formula, symmetry, system, method, remark, result
Li4SrSb2, R-3m, +1.5% shear strain between [1-100] and [0001], PET-OMat-S (machine-learned potential), -, elastic strain energy 0.312 meV/atom; shear stress 0.294 GPa
HfMo2O8 (hafnium molybdate), P-3m1, (0001)-plane biaxial strain: -2.4%, vdW-DF, -, elastic strain energy 6.771 meV/atom; average in-plane stress (tensile positive) -2.778 GPa
MnAlF5, Immm, +0.8% biaxial strain in the (100) plane, CHGNet 0.3.0 (machine-learned potential), -, elastic strain energy 0.848 meV/atom; average in-plane stress (tensile positive) 1.281 GPa
MgZn2O3, P3m1, (0001)-plane biaxial strain: +2%, rigid-ion Morse (force field), -, elastic strain energy 6.947 meV/atom; average in-plane stress (tensile positive) 4.624 GPa
TaCo2Al, Fm-3m, uniaxial strain ε = -2.25% along [110], SevenNet-0 (machine-learned potential), -, elastic strain energy -0.230 meV/atom; uniaxial stress σ (positive in tension) -0.564 GPa
CdSiF6, R-3, +2% biaxial strain in the (10-10) plane, GGA-PBEsol, -, elastic strain energy 1.923 meV/atom; average in-plane stress (tensile positive) 1.181 GPa
BaSiN2, I-42d, (110)-plane biaxial strain: +0.8%, SOGGA11, -, elastic strain energy 0.654 meV/atom; average in-plane stress (tensile positive) 1.083 GPa
ScAlPAs, R3m, (11-20)-plane biaxial strain: -1%, GGA-PBEsol, -, elastic strain energy 1.529 meV/atom; average in-plane stress (tensile positive) -1.000 GPa
NaLiTeO4, I-4, "+2.4% [110] uniaxial strain, lateral dimensions fixed", PBEsol+D3(BJ), doubtful: it relaxed to a cell whose proportions differ from the given one's by over 8%, elastic strain energy 1.215 meV/atom; uniaxial stress σ (positive in tension) 1.199 GPa
tetragonal strontium tungstate, -, uniaxial strain ε = +1.5% along [110], r²SCAN, -, elastic strain energy 1.010 meV/atom; uniaxial stress σ (positive in tension) 1.453 GPa
Ga3Al2P2Sb3, R3m, applied [11-20]–[1-100] shear of +2.25%, PET-OMat-S (machine-learned potential), -, elastic strain energy 1.397 meV/atom; shear stress 0.769 GPa
isokite (CaMgPO4F), -, applied [100]–[010] shear of +1.12%, MACE-MPA-0 (machine-learned potential), -, elastic strain energy -0.290 meV/atom; shear stress 0.188 GPa
L12 Pt3Ni, Pm-3m, applied [110]–[001] shear of +4.5%, GGA-PBEsol, doubtful, elastic strain energy 10.61 meV/atom
In4BAs2PSb2, Cm, "-2.4% biaxial strain parallel to (001), zero out-of-plane strain", GGA-PBEsol, -, elastic strain energy 13.73 meV/atom; average in-plane stress (tensile positive) -3.657 GPa
MgScNO, P4/mmm, uniaxial strain ε = -1.2% along [001], LDA, -, elastic strain energy 1.700 meV/atom; uniaxial stress σ (positive in tension) -4.378 GPa
Sc2S3 (scandium(III) sulfide), C2/m, uniaxial strain ε = -1.5% along [010], PET-OMat-S (machine-learned potential), -, elastic strain energy 1.579 meV/atom; uniaxial stress σ (positive in tension) -1.603 GPa
MgIn2SnAs4, I-42m, "+1.5% biaxial strain parallel to (001), zero out-of-plane strain", r²SCAN, -, elastic strain energy 4.665 meV/atom; average in-plane stress (tensile positive) 1.719 GPa
Ga4PAsSb2, Pmm2, uniaxial strain ε = +0.75% along [010], GGA-PBEsol, -, elastic strain energy 0.385 meV/atom; uniaxial stress σ (positive in tension) 0.699 GPa
In5GaAs3PSb2, P1, "+2.4% biaxial strain parallel to (010), zero out-of-plane strain", GGA-PBEsol, -, elastic strain energy 11.43 meV/atom; average in-plane stress (tensile positive) 2.531 GPa
In3Al2P2As3, Imm2, applied [100]–[001] shear of +3%, MS0, -, elastic strain energy 3.192 meV/atom; shear stress 1.457 GPa
Zr3N2, R-3m, uniaxial strain ε = +1.2% along [1-100], PET-MAD-S 1.6 (machine-learned potential), -, elastic strain energy 1.608 meV/atom; uniaxial stress σ (positive in tension) 2.879 GPa
CsK2TlCl4, P2/m, (001)-plane biaxial strain: +1.6%, OFR2, -, elastic strain energy 0.821 meV/atom; average in-plane stress (tensile positive) 0.317 GPa
rock-salt barium telluride, Fm-3m, (001)-plane biaxial strain: -1.5%, r²SCAN, -, elastic strain energy 5.573 meV/atom; average in-plane stress (tensile positive) -1.334 GPa
HfSnO4, Cmmm, -0.75% biaxial strain in the (100) plane, BEEF-vdW, -, elastic strain energy 2.443 meV/atom; average in-plane stress (tensile positive) -3.825 GPa
ScAl5N6, P3m1, "+3% biaxial strain in the (0001) plane, other dimensions held", PET-OMAD-S (machine-learned potential), -, elastic strain energy 26.17 meV/atom; average in-plane stress (tensile positive) 11.85 GPa
K2YO6I, Fm-3m, "+3% biaxial strain parallel to (001), zero out-of-plane strain", rVV10, -, elastic strain energy 21.79 meV/atom; average in-plane stress (tensile positive) 7.380 GPa
1T-HfSe2, P-3m1, +2.4% shear strain between [1-100] and [11-20], r²SCAN+D3(BJ), -, elastic strain energy 2.326 meV/atom; shear stress 1.238 GPa
MgPbSn4Se6, P2/m, applied [001]–[010] shear of +1.2%, GGA-PBEsol, -, elastic strain energy 0.498 meV/atom; shear stress 0.515 GPa
BSi2As, I-42d, (001)-plane biaxial strain: +1.5%, PBEsol+D3, -, elastic strain energy 4.680 meV/atom; average in-plane stress (tensile positive) 3.029 GPa
Mg4Si3GeN8, P1, uniaxial strain ε = +1.2% along [010], GGA-PBEsol, -, elastic strain energy 1.113 meV/atom; uniaxial stress σ (positive in tension) 2.740 GPa
InAl3AsSb3, Cm, (001)-plane biaxial strain: +3%, SevenNet-0 (machine-learned potential), -, elastic strain energy 10.69 meV/atom; average in-plane stress (tensile positive) 1.888 GPa
Na2Bi2O2SSe, P4mm, +1.5% uniaxial strain along [001], BLYP, -, elastic strain energy 0.887 meV/atom; uniaxial stress σ (positive in tension) 1.038 GPa